Computed values

When gaseous MoO2Cl2(py) (name: dichlorodioxo(pyridine)molybdenum) is calculated with binary-encounter-Bethe (BEB) theory on G0W0 levels//ωB97X-D3(BJ) (remark: not checked against measurements), the electron-impact total ionization cross section (TICS) at 12 eV is 0.682 Å², the electron-impact total ionization cross section (TICS) at 15 eV is 3.59 Å², the electron-impact total ionization cross section (TICS) at 20 eV is 9.44 Å², the electron-impact total ionization cross section (TICS) at 30 eV is 17.9 Å², the electron-impact total ionization cross section (TICS) at 50 eV is 25.2 Å² and the electron-impact total ionization cross section (TICS) at 70 eV is 27.0 Å².